Calculated properties

Formula & Symmetry & Theory & Magnetic moment per atom [μ_B/atom] \\
\hline
Ni4Mn3Fe & I4/mmm & DFT-PBEsol & 1.97 \\